First-principles data

third intermediate in the aqueous cleavage of the Si-N bond of Si(NHSiH3)(NH2)2-NH2 (a cluster model of silicon nitride) by acid hydrolysis with H3O⁺, 3 further explicit waters, etchant at 1 mol/L, associative path; at this point: adduct by ωB97M-V/SMD//B3LYP-D4 -> Si–N(leaving group) Wiberg bond index 0.43, IAO atomic charge at the Si centre 1.74 e, partial charge on the leaving nitrogen from intrinsic atomic orbital analysis -0.76 e, Wiberg bond index of the newly formed Si–O bond 0.74
second transition state in the aqueous cleavage of the Si-N bond of Si(NH2)2-NH in the ring Si(NH2)2NH(SiH2NH) (a cluster model of silicon nitride) by acid hydrolysis with H3O⁺, 3 further explicit waters, etchant at 1 mol/L, associative path; at this point: H transfer by ωB97M-V/SMD//B3LYP-D4 -> Si–N(leaving group) Wiberg bond index 0.60, IAO atomic charge at the Si centre 1.72 e, partial charge on the leaving nitrogen from intrinsic atomic orbital analysis -1.18 e
third transition state in the aqueous cleavage of the Si-N bond of Si(NH2)2F-NH2 (a cluster model of silicon nitride) by HF with H3O⁺, 3 further explicit waters, etchant at 1 mol/L, its parts already together, associative path; at this point: 3 H transfers by ωB97M-V/SMD//B3LYP-D4 -> Si–N(leaving group) Wiberg bond index 0.61, IAO atomic charge at the Si centre 1.85 e, partial charge on the leaving nitrogen from intrinsic atomic orbital analysis -0.96 e
the fourth transition state in the aqueous cleavage of the Si-N bond of Si(NH2)3-NHSiH3 (a cluster model of silicon nitride) by H2SO4, 3 further explicit waters, etchant at 1 mol/L, its parts already together, associative path; at this point: Si-O forms by ωB97M-V/SMD//B3LYP-D4 -> Si–N(leaving group) Wiberg bond index 0.82, IAO atomic charge at the Si centre 1.77 e, partial charge on the leaving nitrogen from intrinsic atomic orbital analysis -1.18 e, Wiberg bond order (WBO) of the forming silicon–oxygen bond 0.06
second intermediate in the aqueous cleavage of the Si-N bond of Si(NH2)2(OH)-NHSiH3 (a cluster model of silicon nitride) by water (helped by H2PO4⁻), 3 further explicit waters, etchant at 1 mol/L, associative path; at this point: adduct by ωB97M-V/SMD//B3LYP-D4 -> Si–N(leaving group) Wiberg bond index 0.80, IAO atomic charge at the Si centre 1.79 e, partial charge on the leaving nitrogen from intrinsic atomic orbital analysis -1.18 e
second transition state in the aqueous cleavage of the Si-N bond of Si(NH2)2F-NHSiH3 (a cluster model of silicon nitride) by acid hydrolysis with H3O⁺, 1 further explicit water, etchant at 1 mol/L, associative path; at this point: 2 H transfers by ωB97M-V/SMD//B3LYP-D4 -> Si–N(leaving group) Wiberg bond index 0.82, IAO atomic charge at the Si centre 1.81 e, partial charge on the leaving nitrogen from intrinsic atomic orbital analysis -1.17 e
sixth transition state in the aqueous cleavage of the Si-N bond of Si(NH2)3-NHSiH3 (a cluster model of silicon nitride) by water (helped by H2SO4), 3 further explicit waters, etchant at 1 mol/L, its parts already together, associative path; at this point: H transfer by ωB97M-V/SMD//B3LYP-D4 (remark: the vibrations don't confirm a saddle) -> Si–N(leaving group) Wiberg bond index 0.65, IAO atomic charge at the Si centre 1.73 e, partial charge on the leaving nitrogen from intrinsic atomic orbital analysis -1.19 e
second transition state in the aqueous cleavage of the Si-N bond of Si(NH2)3-NHSiH3 (a cluster model of silicon nitride) by two HF, 3 further explicit waters, etchant at 1 mol/L, its parts already together, associative path; at this point: 2 H transfers by ωB97M-V/SMD//B3LYP-D4 -> Si–N(leaving group) Wiberg bond index 0.77, IAO atomic charge at the Si centre 1.77 e, partial charge on the leaving nitrogen from intrinsic atomic orbital analysis -1.18 e
third transition structure along the Si–N scission pathway for the aqueous reaction of H3PO4 with silicon nitride modeled as a Si(NH2)2F-NHSiH3 cluster, 4 further explicit waters, etchant at 1 mol/L, associative path; at this point: Si-O forms by ωB97M-V/SMD//B3LYP-D4 -> Si–N(leaving group) Wiberg bond index 0.78, IAO atomic charge at the Si centre 1.85 e, partial charge on the leaving nitrogen from intrinsic atomic orbital analysis -1.20 e, Wiberg bond order (WBO) of the forming silicon–oxygen bond 0.07
intermediate 1 for H3PO4-assisted Si-N hydrolysis of Si(NHSiH3)F2-NHSiH3 (Si3N4 cluster model) in water, 3 further explicit waters, etchant at 1 mol/L, associative path; at this point: adduct by ωB97M-V/SMD//B3LYP-D4 -> Si–N(leaving group) Wiberg bond index 0.74, IAO atomic charge at the Si centre 1.86 e, partial charge on the leaving nitrogen from intrinsic atomic orbital analysis -1.17 e, Wiberg bond index of the newly formed Si–O bond 0.45
second transition state in the aqueous cleavage of the Si-N bond of Si(NH2)2(OH)-NHSiH3 (a cluster model of silicon nitride) by acid hydrolysis with H3O⁺, 3 further explicit waters, etchant at 1 mol/L, associative path; at this point: 3 H transfers by ωB97M-V/SMD//B3LYP-D4 -> Si–N(leaving group) Wiberg bond index 0.75, IAO atomic charge at the Si centre 1.77 e, partial charge on the leaving nitrogen from intrinsic atomic orbital analysis -1.18 e
TS1 of aqueous Si-N scission by HF2⁻ (silicon nitride modeled as the cluster Si(NHSiH3)3-NH2), 3 further explicit waters, etchant at 1 mol/L, associative path; at this point: Si-F forms by ωB97M-V/SMD//B3LYP-D4 -> Si–N(leaving group) Wiberg bond index 0.56, IAO atomic charge at the Si centre 1.75 e, partial charge on the leaving nitrogen from intrinsic atomic orbital analysis -0.79 e, Wiberg bond order (WBO) of the forming silicon–fluorine bond 0.13
TS2 for H3PO4-assisted Si–N hydrolysis of Si(NHSiH3)2(NH2)-NH2 (Si3N4 cluster model) in water, 3 further explicit waters, etchant at 1 mol/L, associative path; at this point: 2 H transfers by ωB97M-V/SMD//B3LYP-D4 -> Si–N(leaving group) Wiberg bond index 0.75, IAO atomic charge at the Si centre 1.71 e, partial charge on the leaving nitrogen from intrinsic atomic orbital analysis -0.98 e
second transition state in the aqueous cleavage of the Si-N bond of Si(CH2SiH3)(OH)2-NHSiH3 (a cluster model of SiCN) by acid hydrolysis with H3O⁺, 3 further explicit waters, etchant at 1 mol/L, associative path; at this point: Si-N breaks and H transfer by ωB97M-V/SMD//B3LYP-D4 -> Si–N(leaving group) Wiberg bond index 0.34, IAO atomic charge at the Si centre 1.76 e, partial charge on the leaving nitrogen from intrinsic atomic orbital analysis -0.95 e
second activated complex formed as H2SO4 breaks the Si–N bond of Si(OH)3–NHSiH3 (a cluster mimicking silicon nitride) in aqueous medium, 3 further explicit waters, etchant at 1 mol/L, its parts already together, associative path; at this point: Si-N breaks by ωB97M-V/SMD//B3LYP-D4 -> Si–N(leaving group) Wiberg bond index 0.16, IAO atomic charge at the Si centre 1.90 e, partial charge on the leaving nitrogen from intrinsic atomic orbital analysis -0.99 e
second intermediate species in Si–N bond rupture via HCl attack on Si(NH2)2(OH)-NHSiH3 (a molecular model of silicon nitride) in water, 3 further explicit waters, etchant at 1 mol/L, its parts already together, associative path; at this point: adduct by ωB97M-V/SMD//B3LYP-D4 -> Si–N(leaving group) Wiberg bond index 0.41, IAO atomic charge at the Si centre 1.79 e, partial charge on the leaving nitrogen from intrinsic atomic orbital analysis -0.93 e